* Sc2InN3 (P-3m1, #164), neutral missing Sc atom, 24-atom supercell under +3% (0001) biaxial strain ({111} of the parent cubic lattice): DFT (LDA) mean outward shift of the defect site's first shell of neighbours 0.146 Å, largest shift of a host atom 0.160 Å
* MgZn4O5 (R3m), neutral O vacancy (site 2 of 5), 30-atom cell: DFT-PBE mean outward shift of the defect site's first shell of neighbours -0.119 Å, largest shift of a host atom 0.174 Å
* InGa4P5 (Imm2), neutral Ga vacancy (site 1 of 2), 30-atom cell: DFT-PBE mean outward shift of the defect site's first shell of neighbours -0.155 Å, largest shift of a host atom 0.280 Å
* Mg3Zn3Se5O (R3, #146), neutral missing Se atom (site 2 of 3), 24-atom simulation cell: DFT-PBEsol mean outward shift of the defect site's first shell of neighbours -0.332 Å, largest shift of a host atom 0.680 Å
* Fe6Co3PdNi2 (Cmmm, #65), neutral missing Co atom (next to 8 Fe, 3 Ni and 1 Pd), 24-atom simulation cell: DFT-PBEsol mean outward shift of the defect site's first shell of neighbours -0.021 Å, largest shift of a host atom 0.069 Å
* Ni2SiO4 spinel, neutral missing Si atom, 28-atom simulation cell: DFT-PBE mean outward shift of the defect site's first shell of neighbours 0.370 Å, largest shift of a host atom 0.370 Å
* In2MnFeO6 (P-6m2), neutral O vacancy (next to 3 Fe), 30-atom cell: DFT-PBEsol mean outward shift of the defect site's first shell of neighbours 0.280 Å, largest shift of a host atom 0.280 Å
* HfMo2 (Fd-3m), neutral Mo-on-Hf antisite, 24-atom cell: DFT-PBEsol mean outward shift of the defect site's first shell of neighbours -0.015 Å, largest shift of a host atom 0.018 Å
* MgZnSiO4 (Imma, #74), neutral missing Si atom, 28-atom simulation cell: DFT (r2SCAN) mean outward shift of the defect site's first shell of neighbours 0.313 Å, largest shift of a host atom 0.349 Å
* Sc4O3S3 (R32, #155), neutral missing O atom, 30-atom simulation cell: DFT (r2SCAN) mean outward shift of the defect site's first shell of neighbours 0.181 Å, largest shift of a host atom 0.268 Å
* ZrSiO4 (Imm2, #44), neutral missing Si atom, 36-atom simulation cell: DFT-PBEsol mean outward shift of the defect site's first shell of neighbours -0.267 Å, largest shift of a host atom 1.946 Å
* Si2CGe (R3m, #160), neutral Si-on-Ge antisite defect (site 1 of 2), 32-atom simulation cell: DFT (LDA) mean outward shift of the defect site's first shell of neighbours -0.040 Å, largest shift of a host atom 0.069 Å
* CrSBr (Pmmn, #59), neutral missing S atom, 36-atom simulation cell: r2SCAN+rVV10 mean outward shift of the defect site's first shell of neighbours 0.082 Å, largest shift of a host atom 0.163 Å
* SnGe3SSe3 (Pm, #6), neutral Sn-on-Se antisite defect (next to 3 Ge), 32-atom simulation cell: rVV10 mean outward shift of the defect site's first shell of neighbours 0.172 Å, largest shift of a host atom 0.281 Å
* CSi3 (R3m), neutral Si vacancy (next to 4 Si), 28-atom cell: DFT-PBEsol mean outward shift of the defect site's first shell of neighbours -0.316 Å, largest shift of a host atom 0.469 Å
* Ti4CN3 (Cmmm, #65), neutral missing C atom, 32-atom simulation cell: DFT-PBE mean outward shift of the defect site's first shell of neighbours 0.102 Å, largest shift of a host atom 0.132 Å
* Si2GeN4 (P21/m, #11), neutral missing Si atom (site 2 of 2), 42-atom simulation cell: DFT-PBEsol mean outward shift of the defect site's first shell of neighbours 0.072 Å, largest shift of a host atom 0.187 Å
* RbCaF3 (Pm-3m, #221), neutral missing Rb atom, 40-atom simulation cell: DFT (r2SCAN) (remark: doubtful: the cell's symmetry or starting geometry may have kept it from a lower structure) mean outward shift of the defect site's first shell of neighbours 0.182 Å, largest shift of a host atom 0.182 Å
* CoNiAl (P3m1, #156), neutral Ni-on-Co antisite defect, 27-atom simulation cell: DFT-PBEsol mean outward shift of the defect site's first shell of neighbours 0.008 Å, largest shift of a host atom 0.014 Å
* ferroelectric LiTaO3 (R3c, #161), neutral missing O atom, 40-atom simulation cell: DFT (r2SCAN) mean outward shift of the defect site's first shell of neighbours 0.024 Å, largest shift of a host atom 0.112 Å
* rhombohedral BaTiO3 (R3m), neutral Ba vacancy, 35-atom cell: DFT-PBEsol mean outward shift of the defect site's first shell of neighbours 0.041 Å, largest shift of a host atom 0.080 Å
* TaWMoP3 (Amm2, #38), neutral W-on-Mo antisite defect, 30-atom simulation cell: DFT-PBEsol mean outward shift of the defect site's first shell of neighbours 0.002 Å, largest shift of a host atom 0.004 Å
* rokühnite (H4FeO2Cl2), neutral missing Cl atom, 36-atom simulation cell: DFT-PBE (remark: doubtful: the result may have an error that comes from the set-up or the analysis) mean outward shift of the defect site's first shell of neighbours 0.515 Å
* BaPbF6 (R-3m, #166), neutral missing F atom, biaxially strained by +1.6% in the (0001) plane, cell of 24 atoms: DFT-PBEsol mean outward shift of the defect site's first shell of neighbours -0.022 Å, largest shift of a host atom 0.358 Å